MgZnSe$_{2}$ (I$\bar{4}$2d), n-type conduction by r2SCAN with spin–orbit coupling -> Seebeck coefficient at 300 K (doping 1e+18 per cm³) -275 μV/K, Seebeck coefficient at 300 K (doping 1e+19 per cm³) -108 μV/K, Seebeck coefficient at 300 K (doping 1e+20 per cm³) -28 μV/K
Ge$_{3}$Se$_{2}$S (C2/m), n-type conduction by r2SCAN with spin–orbit coupling (remark: The undoped crystal's own electrons and holes change the coefficient by 10 μV/K or more up to 10¹⁹ per cm³ at 300 K, up to 10¹⁹ at 600 K and up to 10²⁰ at 900 K, and the second set's often at heavier doping and lower temperature too. Those values, of which some even have their sign reversed, hang on the gap, and on giving electrons and holes the same relaxation time. r2SCAN can close a real gap. HSE06 gives these bands a gap of 0.15 eV) -> highest power factor over relaxation time (with a coefficient of at least 100 microvolt per K, 300 K) 13 ×10¹⁰ W/(m K² s), highest power factor over relaxation time (with a coefficient of at least 100 microvolt per K, 600 K) 60 ×10¹⁰ W/(m K² s)
Li$_{4}$Pr$_{3}$Ge$_{4}$ (Immm) by r2SCAN meta-GGA -> resistivity at 300 K (a) 28 μΩ cm, resistivity at 300 K (b) 60 μΩ cm, resistivity at 300 K (c) 54 μΩ cm
Ca6SnO8 (Fm-3m), electrons by r2SCAN with spin–orbit coupling -> highest power factor over relaxation time (300 K) 2.7 ×10¹⁰ W/(m K² s), highest power factor over relaxation time (600 K) 7.4 ×10¹⁰ W/(m K² s), highest power factor over relaxation time (900 K) 13 ×10¹⁰ W/(m K² s)
phenyl cyanide (Pc) by r2SCAN+rVV10 -> isochoric specific heat at 298 K 1.19 J/(g K)
TaOI2 (C2/m), at 300 K by r2SCAN+rVV10 -> lattice thermal conductivity within one 100 nm grain (a) 0.98 W/(m K), lattice thermal conductivity within one 100 nm grain (b) 18 W/(m K), lattice thermal conductivity within one 100 nm grain (c) 7.6 W/(m K)
Ge$_{4}$Se$_{9}$ (Pca2$_{1}$) by r2SCAN+rVV10 (remark: without LO-TO splitting) -> highest zone-center phonon frequency 327 cm⁻¹
orthorhombic CuTa2O6 (Pmmm) by r2SCAN meta-GGA -> rms displacement along one axis at 0 K (Cu) 0.039 Å, rms displacement along one axis at 0 K (Ta) 0.028 Å, rms displacement along one axis at 0 K (O) 0.054 Å
MgIn$_{2}$Se$_{2}$S$_{2}$ (R$\bar{3}$m) by HSE06 hybrid DFT -> electronic permittivity 5.62, refractive index 2.37, birefringence 0.026, reflectance below the gap 0.165, electronic polarisability 25.9 Å³ per formula unit
β-selenious anhydride (Pmc2$_{1}$) by r2SCAN+rVV10 -> mean on site force constant (Se) 475 N/m, mean on site force constant (O) 241 N/m
ilmenite-type CuVO$_{3}$ (R$\bar{3}$) by r2SCAN meta-GGA -> band edge's slope at 300 K (valence edge at a fixed lattice) 0.13 meV/K, band edge's zero point shift (valence edge at a fixed lattice) 57 meV, band edge's shift at 300 K (valence edge at a fixed lattice) 80 meV
La5AgS8 (I-4) by r2SCAN with spin–orbit coupling -> undoped Seebeck coefficient (a, 900 K) 54 μV/K, undoped Seebeck coefficient (c, 900 K) -1134 μV/K
HP-KB3O5 (C2/c) by r2SCAN meta-GGA -> rms displacement at 298 K (O, a) 0.085 Å, rms displacement at 298 K (O, b) 0.078 Å, rms displacement at 298 K (O, c) 0.086 Å
BaCuScTeSe$_{2}$ (Cmcm) by r2SCAN with spin–orbit coupling (remark: The undoped crystal's own electrons and holes change the coefficient by 10 μV/K or more up to 10¹⁸ per cm³ at 600 K and up to 10¹⁹ at 900 K, and the second set's often at heavier doping and lower temperature too. Those values hang on the gap, and on giving electrons and holes the same relaxation time. r2SCAN usually makes a gap too narrow. HSE06 gives these bands a gap of 0.93 eV) -> undoped conductivity over relaxation time (a, 300 K) 0.00019 ×10¹⁸ per Ω m s, undoped conductivity over relaxation time (a, 600 K) 0.066 ×10¹⁸ per Ω m s, undoped conductivity over relaxation time (a, 900 K) 0.60 ×10¹⁸ per Ω m s, undoped conductivity over relaxation time (b, 300 K) 2.7e-05 ×10¹⁸ per Ω m s, undoped conductivity over relaxation time (b, 600 K) 0.0088 ×10¹⁸ per Ω m s, undoped conductivity over relaxation time (b, 900 K) 0.071 ×10¹⁸ per Ω m s
Ca$_{4}$Al$_{6}$O$_{12}$Te (I$\bar{4}$3m) by r2SCAN meta-GGA (remark: without LO-TO splitting) -> highest zone-center phonon frequency 914 cm⁻¹
barium hydride iodide (P4/nmm), 300 K by r2SCAN+rVV10 -> cubic forces at classical thermal displacements percent of harmonic 20, four phonon percent of heat carrying phonons scattering 22, tunnelling percent of conductivity 4
orthorhombic yttrium(III) fluoride (Pnma) by r2SCAN meta-GGA -> Frohlich coupling (hole) 15, Frohlich coupling (electron) 8.7
Ba2InAlSe5 (Cmc21) by r2SCAN+rVV10 (remark: without LO-TO splitting) -> highest zone-center phonon frequency 406 cm⁻¹
YbMg$_{2}$ (P6$_{3}$/mmc) by r2SCAN meta-GGA -> plasma energy 3.7 eV, root mean square Fermi speed 0.43 ×10⁶ m/s, coupling weighted logarithmic mean phonon energy 13 meV, coupling weighted root mean square phonon energy 18 meV, lambda times mean square phonon energy 50 meV², phonon energy below which half of lambda lies 16 meV
Sr$_{5}$Pt$_{2}$Ag (I4/mcm), Ag 3d level, reference: silver, in space group 225 by r2SCAN meta-GGA -> binding energy from the Fermi level 368.40 eV, binding energy shift 0.10 eV, initial state part of the shift 0.18 eV, screening part of the shift -0.08 eV
YZrF$_{7}$ (P2$_{1}$) by r2SCAN meta-GGA -> refractive indices for light polarised (at θ = 77° from z and φ = 0° from x) 1.485, refractive indices for light polarised (along b) 1.492, refractive indices for light polarised (along c) 1.497
Ba$_{2}$VN$_{3}$ (Cmce) by r2SCAN meta-GGA -> volume 18.4 Å³ per atom
ScNiP (Pnma) by r2SCAN meta-GGA -> volume 13.8 Å³ per atom
Mg$_{2}$InMoO$_{6}$ (P1) by r2SCAN+U -> calculated non-polar reference's band gap 1.07 eV